Simulation summary

Q: What does r²SCAN give for the (100) surface of K3F2Br (Immm) (8.5 Å film)?
A: The surface energy is 0.31 J m-2.

Task: estimate the r2SCAN+SOC result for the (110) surface of BaGa2Si2 (Cmcm) (11.9 Å film) (remark: doubtful: it includes the strain energy of another functional's geometry).
Answer: surface energy 0.88 J m-2

Task: estimate the GGA-PBEsol result for the (010) surface of ScZr4In (Cmmm) (7.1 Å film).
Answer: surface energy 2.02 J m-2

Q: What does HSE give for the (100) surface of Sr6InAl (I4/mmm) (11.4 Å film) (remark: doubtful: it includes the strain energy of another functional's geometry)?
A: The surface energy is 0.43 J m-2.

Task: estimate the r²SCAN result for the (110) surface of BeGeAs2 (I-42d) (3.8 Å film).
Answer: surface energy 0.74 J m-2

Q: What does HSE12s give for the (10$\bar{1}$1) facet of Sn$_{4}$AgNi$_{2}$ (R$\bar{3}$m) (t$_{film}$ = 10.9 Å) (remark: doubtful: it includes the strain energy of another functional's geometry)?
A: The surface energy is 0.85 J m-2.

Q: What does r²SCAN give for the (100) facet of Y$_{2}$Sb (P4/nmm) (t$_{film}$ = 6.6 Å)?
A: The surface energy is 1.02 J m-2.

Q: What does GGA-PBEsol give for the (11$\bar{2}$0) facet of TaHfCN (P3m1) (t$_{film}$ = 4.6 Å)?
A: The surface energy is 3.36 J m-2.

Q: What does HSE give for the (11-20) surface of CoAl (P3m1) (4.0 Å film) (remark: doubtful: it includes the strain energy of another functional's geometry)?
A: The surface energy is 1.55 J m-2.

Task: estimate the HSE result for the (100) facet of MnSrSb$_{2}$ (P4/nmm) (t$_{film}$ = 6.5 Å) (remark: not the ground state; doubtful: it includes the strain energy of another functional's geometry).
Answer: surface energy 1.02 J m-2

Task: estimate the GGA-PBEsol result for the (010) facet of Al$_{3}$Cu$_{2}$NiHf$_{2}$Sc (Amm2) (t$_{film}$ = 16.7 Å).
Answer: surface energy 2.29 J m-2

Task: estimate the r2SCAN+D3(BJ) result for the (10-11) surface of SrAs2O6 (P63/mcm) (7.9 Å film).
Answer: surface energy 0.96 J m-2

Task: estimate the GGA-PBEsol result for the (11$\bar{2}$0) facet of In$_{4}$AuSb (R$\bar{3}$m) (t$_{film}$ = 9.2 Å).
Answer: surface energy 0.51 J m-2

Task: estimate the r²SCAN result for the (110) facet of NbO-type WN (t$_{film}$ = 3.9 Å).
Answer: surface energy 3.90 J m-2

Q: What does GGA-PBEsol give for the (001) surface of HfTaGe (P4/nmm) (7.4 Å film)?
A: The surface energy is 2.30 J m-2.

Q: What does r²SCAN give for the (10$\bar{1}$0) facet of CdPdLa (P$\bar{6}$2m) (t$_{film}$ = 19.8 Å)?
A: The surface energy is 1.12 J m-2.

Task: estimate the EAM (force field) result for the (110) facet of NiPt$_{2}$Co (Pmm2) (t$_{film}$ = 4.3 Å).
Answer: surface energy 2.37 J m-2

Task: estimate the GGA-PBEsol result for the (100) surface of IrCuZnGa (I-4m2) (3.8 Å film).
Answer: surface energy 1.52 J m-2

Task: estimate the r²SCAN result for the (100) facet of Cu$_{2}$SiTe$_{3}$ (Imm2) (t$_{film}$ = 4.2 Å).
Answer: surface energy 0.30 J m-2

Task: estimate the GGA-PBEsol result for the (101) facet of InSc$_{8}$S$_{4}$ (I4/m) (t$_{film}$ = 10.3 Å).
Answer: surface energy 1.41 J m-2

Task: estimate the LDA result for the (110) facet of CoMoTiHf (F$\bar{4}$3m) (t$_{film}$ = 4.4 Å) (remark: doubtful: it includes the strain energy of another functional's geometry).
Answer: surface energy 2.54 J m-2

Task: estimate the HSE03 result for the (010) surface of Pt6Ge3Si (Amm2) (3.5 Å film) (remark: doubtful: it includes the strain energy of another functional's geometry).
Answer: surface energy 0.83 J m-2

Task: estimate the MACE-MPA-0 (machine-learned potential) result for the (110) facet of InFeZr$_{2}$ (P4/mmm) (t$_{film}$ = 8.9 Å).
Answer: surface energy 1.38 J m-2

Q: What does PET-MAD-S 1.6 (machine-learned potential) give for the (11$\bar{2}$0) facet of InCuPd$_{2}$ (P3m1) (t$_{film}$ = 8.7 Å)?
A: The surface energy is 0.67 J m-2.

Q: What does r²SCAN give for the (110) facet of Ag$_{2}$GeS$_{2}$Se (Cmc2$_{1}$) (t$_{film}$ = 6.0 Å)?
A: The surface energy is 0.31 J m-2.

Q: What does HSE give for the (11$\bar{2}$0) facet of Pd$_{6}$Ba$_{2}$SiAs (R$\bar{3}$m) (t$_{film}$ = 10.0 Å) (remark: doubtful: it includes the strain energy of another functional's geometry)?
A: The surface energy is 0.82 J m-2.

Q: What does r²SCAN give for the (110) facet of Pb$_{2}$SSe (I4$_{1}$/amd) (t$_{film}$ = 6.4 Å)?
A: The surface energy is 0.61 J m-2.

Q: What does r²SCAN give for the (0001) facet of Sc$_{3}$YMg$_{3}$ (P6$_{3}$/m) (t$_{film}$ = 13.1 Å)?
A: The surface energy is 1.07 J m-2.

Q: What does MACE-MPA-0 (machine-learned potential) give for the (110) facet of Ga$_{6}$NiLa$_{2}$ (Fm$\bar{3}$m) (t$_{film}$ = 12.5 Å)?
A: The surface energy is 0.94 J m-2.

Task: estimate the SevenNet-0 (machine-learned potential) result for the (010) facet of orthorhombic-I ZrO$_{2}$ (t$_{film}$ = 10.0 Å).
Answer: surface energy 1.37 J m-2
Experimentally, ZrO2 (monoclinic, P21/c) has a mean surface energy of 1.9 J/m² (surface enthalpy, derived from experimental data).

Task: estimate the GGA-PBEsol result for the (001) facet of Ru$_{2}$GdB$_{2}$ (Fddd) (t$_{film}$ = 7.3 Å).
Answer: surface energy 2.39 J m-2

Task: estimate the GGA-PBEsol result for the (11$\bar{2}$0) facet of NiTaSi (R$\bar{3}$m) (t$_{film}$ = 7.7 Å).
Answer: surface energy 2.29 J m-2